Computed values

[r2SCAN meta-GGA] HfLaN2 [R-3m]: reflectivity for light of wavelength 450 nm = 15 %, reflectivity for light of wavelength 550 nm = 13 %, reflectivity for light of wavelength 633 nm = 42 %, reflectivity for light of wavelength 650 nm = 50 %
[r2SCAN meta-GGA] Au5Cu2Pd4 [C2/m]: theoretical band gap Eg = 0.00 eV
[r2SCAN meta-GGA] Ba2ScNpO6 [C2/m]: cell volume per atom = 15.2 Å^3/atom
[r2SCAN meta-GGA] PdRh5Te8 [F-43m]: plasma energy = 2.29 eV, rms band velocity at the Fermi level = 2.86 ×10⁵ m/s, ρ·λ = 31.4 ×10⁻¹⁶ Ω m²